compound	space group	method	result
CuAl	P213, No. 198	DFT-r2SCAN	imaginary part of the dielectric constant due to interband transitions at 3 eV 13; imaginary part of the dielectric constant due to interband transitions at 5 eV 5.2
ScWRh6	P4/mmm, No. 123	DFT-r2SCAN	imaginary part of the dielectric constant due to interband transitions at 0.5 eV 49; imaginary part of the dielectric constant due to interband transitions at 0.75 eV 47; imaginary part of the dielectric constant due to interband transitions at 1 eV 46; imaginary part of the dielectric constant due to interband transitions at 1.25 eV 44; imaginary part of the dielectric constant due to interband transitions at 1.5 eV 49; imaginary part of the dielectric constant due to interband transitions at 2 eV 45
CaPt2ZnAl	I-4m2, No. 119	DFT-r2SCAN	imaginary part of the dielectric constant due to interband transitions at 3 eV 9.4; imaginary part of the dielectric constant due to interband transitions at 5 eV 4.2
Sc6IrAl5	Cmmm	DFT-r2SCAN	imaginary part of the dielectric constant due to interband transitions at 0.5 eV 28; imaginary part of the dielectric constant due to interband transitions at 0.75 eV 34; imaginary part of the dielectric constant due to interband transitions at 1 eV 34; imaginary part of the dielectric constant due to interband transitions at 1.25 eV 33; imaginary part of the dielectric constant due to interband transitions at 1.5 eV 36; imaginary part of the dielectric constant due to interband transitions at 2 eV 25